1. manganese cluster (n = 4) on a monolayer MoTe2 support, putative global minimum, unreacted with the surface: DFT (PBEsol) (remark: the same calculation in r2SCAN+rVV10 missed its lab check; an atom lies within the surface; includes the cost of raising sunken adatoms to the surface; rests on an intact structure that is metastable against reacting with the surface) average adatom–adatom binding energy per atom of the cluster, isolated-adatom reference (positive = attractive) -1.31 eV, energy to remove one atom from the cluster as an isolated adatom -2.10 eV